WSSe bilayer undergoing AbA BcB → AbA CaC interlayer sliding, layers Se-W-S (lower) and S-W-Se (upper) counted from the bottom, at -2% biaxial strain, sites lettered from the bottom, anions in capitals by r2SCAN+rVV10 (remark: this method missed its lab check) -> width of a shear domain wall (Frenkel-Kontorova model) 4.69 nm